Simulation summary

The reaction O-SiH2(NEt2)* + H2O → O-SiH2(OH)* + HNEt2 (co-reactant's ligand exchange; following O-H* + SiH2(NEt2)2 → O-SiH2(NEt2)* + HNEt2; the grafted Si is bonded to one O of the surface) on OH-terminated amorphous SiO2 (4.1 OH/nm²) (1.45 nm² cell) was studied in RPBE//r2SCAN+rVV10 (remark: not checked against measurements; one patch of a glass that a learned potential made), where its adsorption energy before reaction (negative if bound) equals -0.13 eV and its reaction energy (from the separated reactants to the separated products) equals -0.82 eV.
The etch step (*Si)(*SiH)SiCl2 + HCl(g) → (*SiH)SiCl3 + *SiH (HCl breaking the Si-Si back bond; once the site has reacted with 1 HCl) on Si(110):H (1 H per top Si) (1.25 nm² cell) was studied in r2SCAN+rVV10 (remark: not checked against measurements), where its adsorption energy before reaction (negative if bound) equals -0.25 eV and its reaction energy (from the separated reactants to the product) equals -2.01 eV.
Within r2SCAN+rVV10, the reaction GeH4(g) + H* → GeH3* + H2(g) (exchange with a surface group; the molecule's Ge atom gives one of its own H atoms to the leaving group, and takes the surface's) at a surface Si atom on H-passivated Si0.5Ge0.5(001)-(2×1) strained to the Si lattice constant (−2.0%) (2.36 nm² cell) (remark: not checked against measurements; one random arrangement of the alloy) is found to have an adsorption energy before reaction (negative if bound) of -0.20 eV, a reaction energy (from the separated reactants to the separated products) of -0.31 eV, a reaction energy (from the separated reactants to the adsorbed products, before desorption) of -0.33 eV and a desorption energy of the gaseous product of 0.03 eV.